DFT results

Calculations on adsorbed Mo cluster of size n = 5 on W(110) (unreacted with the surface) with RPBE (remark: the same calculation in r2SCAN+rVV10 missed its lab check) yield an energy of the heaped or upright form less the flat-lying form of 1.76 eV.
Calculations on the Pt_n cluster (n = 6) on a clean wurtzite ZnO(101̄0) slab (unreacted with the surface) with DFT-PBEsol (remark: the same calculation in r2SCAN+rVV10 missed its lab check; rests on an intact structure that is metastable against reacting with the surface) yield an energy of the heaped or upright form less the flat-lying form of -0.50 eV.
Calculations on a supported Cu_3 cluster on a single layer of MoS₂ (unreacted with the surface) with r2SCAN+rVV10 (remark: this method missed its lab check) yield an energy of the heaped or upright form less the flat-lying form of -0.19 eV.
Calculations on adsorbed Sn cluster of size n = 2 on Ti(0001) (unreacted with the surface) with r2SCAN+rVV10 (remark: this method missed its lab check; the slab's magnetism may be an artefact) yield an energy of the heaped or upright form less the flat-lying form of 2.54 eV.
Calculations on a 3-atom Ag cluster on TiN(111), with a full layer of F in the places of the next N (unreacted with the surface) with RPBE (remark: the same calculation in r2SCAN+rVV10 missed its lab check; an idealized termination) yield an energy of the heaped or upright form less the flat-lying form of -0.09 eV.
With rev-vdW-DF2, we obtain for Rh_2 cluster on the clean α-MoO₃(010) surface (unreacted with the surface) (remark: the same calculation in r2SCAN+rVV10 missed its lab check; an atom lies within the surface) an energy of the heaped or upright form less the flat-lying form of 0.28 eV.
With r2SCAN+rVV10, we obtain for W_5 cluster on the clean TaC(100) surface (unreacted with the surface) (remark: this method missed its lab check; the program warned about an electronic state) an energy of the heaped or upright form less the flat-lying form of -0.56 eV.
Calculations on the Cu_4 cluster on H-terminated 4H-SiC(0001) (one H per top-layer Si atom) (unreacted with the surface) with r2SCAN+rVV10 (remark: this method missed its lab check; rests on an intact structure that is metastable against reacting with the surface; the heaped form may be barely stable, or a saddle) yield an energy of the heaped or upright form less the flat-lying form of 0.13 eV.
Calculations on a 3-atom Cu cluster on β-Si3N4(0001) with 6.0 Si-H and 6.0 NH per nm² (unreacted with the surface) with DFT-PBEsol (remark: the same calculation in r2SCAN+rVV10 missed its lab check; rests on an intact structure that is metastable against reacting with the surface; the flat form may be barely stable, or a saddle) yield an energy of the heaped or upright form less the flat-lying form of -0.23 eV.
Calculations on a 3-atom Cu cluster on bare Si(100), with buckled dimers (p(2×2)) (unreacted with the surface) with DFT-PBEsol (remark: the same calculation in r2SCAN+rVV10 missed its lab check; may include a change of the surface itself; an atom lies within the surface) yield an energy of the heaped or upright form less the flat-lying form of 0.11 eV.
With RPBE, we obtain for a 4-atom Cu cluster on Ir(111) (unreacted with the surface) (remark: the same calculation in r2SCAN+rVV10 missed its lab check) an energy of the heaped or upright form less the flat-lying form of 0.54 eV.
Calculations on a 2-atom Sn cluster on bare θ-TaN(0001), ending in Ta (unreacted with the surface) with DFT-PBEsol (remark: the same calculation in r2SCAN+rVV10 missed its lab check) yield an energy of the heaped or upright form less the flat-lying form of 2.99 eV.
Calculations on Au_5 cluster on the clean GaAs(110) surface (unreacted with the surface) with r2SCAN+rVV10 (remark: this method missed its lab check; may include a change of the surface itself; a larger cell may hold a lower, longer shape; the flat form isn't level) yield an energy of the heaped or upright form less the flat-lying form of 0.46 eV.
Calculations on a 5-atom Al cluster on α-cristobalite SiO2(101) with 4.9 F per nm² (unreacted with the surface) with rev-vdW-DF2 (remark: the same calculation in r2SCAN+rVV10 missed its lab check; rests on an intact structure that is metastable against reacting with the surface; the flat form isn't level) yield an energy of the heaped or upright form less the flat-lying form of 0.03 eV.
With RPBE, we obtain for a 6-atom Au cluster on Ru(0001), with a full layer of H in fcc hollows (unreacted with the surface) (remark: the same calculation in r2SCAN+rVV10 missed its lab check; a larger cell may hold a lower, longer shape; rests on an intact structure that is metastable against reacting with the surface) an energy of the heaped or upright form less the flat-lying form of -0.23 eV.
With HSE06+D3(BJ)//r2SCAN+rVV10, we obtain for a 6-atom Ag cluster on hydroxylated α-Al2O3(0001), with 15.3 bridging OH per nm² (unreacted with the surface) (remark: the same calculation in r2SCAN+rVV10 missed its lab check; the flat form isn't level) an energy of the heaped or upright form less the flat-lying form of 0.10 eV.
Calculations on adsorbed Ru cluster of size n = 5 on Ag(111) (unreacted with the surface) with RPBE (remark: the same calculation in r2SCAN+rVV10 missed its lab check; the program warned about an electronic state; its magnetic state differs between methods) yield an energy of the heaped or upright form less the flat-lying form of -0.45 eV.
Calculations on a 6-atom In cluster on Ta(110) (unreacted with the surface) with RPBE (remark: the same calculation in r2SCAN+rVV10 missed its lab check; a larger cell may hold a lower, longer shape) yield an energy of the heaped or upright form less the flat-lying form of 0.60 eV.
Calculations on a 2-atom Cu cluster on bare Si0.5Ge0.5(100), with buckled dimers (p(2×2)) (unreacted with the surface) with rev-vdW-DF2 (remark: the same calculation in r2SCAN+rVV10 missed its lab check; an atom lies within the surface) yield an energy of the heaped or upright form less the flat-lying form of 0.11 eV.
Calculations on a supported Rh_2 cluster on a single layer of MoSe₂ (unreacted with the surface) with rev-vdW-DF2 (remark: the same calculation in r2SCAN+rVV10 missed its lab check; rests on an intact structure that is metastable against reacting with the surface) yield an energy of the heaped or upright form less the flat-lying form of 1.26 eV.
Calculations on a 4-atom Co cluster on bare monoclinic HfO2(-111) (unreacted with the surface) with HSE06+D3(BJ)//r2SCAN+rVV10 (remark: the same calculation in r2SCAN+rVV10 missed its lab check; the program warned about an electronic state) yield an energy of the heaped or upright form less the flat-lying form of 0.50 eV.
Calculations on Ru_3 cluster on the clean IrO₂(110) surface (unreacted with the surface) with r2SCAN+rVV10 (remark: this method missed its lab check; the thin slab distorts) yield an energy of the heaped or upright form less the flat-lying form of 1.12 eV.
Calculations on a 3-atom Ru cluster on bare GaN(10-10) (unreacted with the surface) with DFT-PBEsol (remark: the same calculation in r2SCAN+rVV10 missed its lab check; the flat form isn't level) yield an energy of the heaped or upright form less the flat-lying form of 0.58 eV.
Calculations on Ni_4 on ML 1T-HfS₂ (unreacted with the surface) with DFT-PBEsol (remark: the same calculation in r2SCAN+rVV10 missed its lab check) yield an energy of the heaped or upright form less the flat-lying form of 2.91 eV.